Computed values

Calculations on the gas-phase dissociative electron attachment e⁻ + Rh(C5Me5)(CO) → Rh(C5Me5)⁻ + CO with ωB97M-V//ωB97X-D3(BJ) (remark: not checked against measurements; a ground state's spin is unsure) yield a thermochemical threshold energy at 0 K of 1.38 eV.
With HSE06-D3(BJ)//r2SCAN+rVV10, we obtain for the reaction PH3(g) → PH2* + H* (dissociative adsorption; PH2 goes to the Si atom and H to the Ge atom) at two bonded surface atoms (bare Si and bare Ge) on otherwise H-covered Si(110) (1.25 nm² cell) (remark: not checked against measurements) an adsorption energy before reaction (negative if bound) of -1.24 eV and a reaction energy (from the separated reactants to the product) of -2.10 eV.
With DFT-HSE06, we obtain for O_i point defect near the interface of a-SiO₂ on a-InGaZnO₄ (in the amorphous InGaZnO₄ layer, 6.2 Å away from interface 2, +2 state bound to 1 In + 1 O + 1 Zn, -2 state to 2 Ga + 1 In + 1 Zn) (remark: one site in one model; a metastable level; includes a wider rearrangement of the stack; not converged with the cell's size; its depth differs with its charge; this method missed its lab check; includes rebonding) a vertical level above valence band of amorphous InGaZnO4 (charge -1 to -2) of 3.32 eV, a relaxation energy after the vertical transition (charge -1 to -2) of 1.88 eV, a vertical level above valence band of amorphous InGaZnO4 (charge -2 to -1) of 0.29 eV, a relaxation energy after the vertical transition (charge -2 to -1) of 1.16 eV and a mass-weighted displacement ΔQ between the charge states (-1/-2) of 17.0 amu^½ Å.
Calculations on the gas-phase reaction GaH2(OEt) → GaH3 + MeCHO with transition-state theory on r2SCAN-D4//PBE0-D3(BJ) (remark: not checked against measurements; the saddle lies below the separated products) yield a log10 of the high-pressure rate constant in s⁻¹ (200 °C) of 0.8, a log10 of the high-pressure rate constant in s⁻¹ (300 °C) of 3.0 and a log10 of the high-pressure rate constant in s⁻¹ (400 °C) of 4.5.
Calculations on the reaction OctPO3H2 → C8H18O3P* + H* (by O-H scission; OctPO3H2 = octylphosphonic acid) on bare W(110) (1.48 nm² cell, gas at 10 Pa) with transition-state theory on rev-vdW-DF2//r2SCAN+rVV10 (remark: this method missed its lab check on sticking probabilities; crowded by its periodic images) yield a Arrhenius activation energy of the reaction from the adsorbed state (250 °C) of 0.11 eV, a log10 of the rate constant of the reaction from the adsorbed state in s⁻¹ (250 °C) of 12.3, a log10 of the reverse rate constant in s⁻¹ (250 °C) of -3.2 and a log10 of the reaction probability per collision (250 °C) of 0.0.
With HSE06-D3//r2SCAN+rVV10, we obtain for OH on the fully Si–H terminated Si(111) surface (molecular adsorbate, areal density 0.87 nm⁻²) (remark: not checked against measurements; a bond of the surface opens) an adsorption energy (negative if bound) of -2.03 eV.
With DFT-HSE06, we obtain for interstitial Zn in 2H-MoSe2 [P63/mmc] (remark: a lower state may be missing; this method missed its lab check on levels) a zero phonon line (hole capture at charge 0) of 0.81 eV, a relaxation energy (hole capture at charge 0) of 0.03 eV, an emission peak if radiative (hole capture at charge 0) of 0.79 eV and an emission width at 300 K (hole capture at charge 0) of 0.09 eV.
Calculations on monoclinic (P21/c) Hf0.5Zr0.5O2 with V on 6.25% of the cation sites and N on 3.12% of the anion sites (stress-free, one quasi-random Hf15Zr15V2O62N2 cell) with DFT-HSE06 (remark: not checked against measurements) yield a mean optical permittivity of 4.53.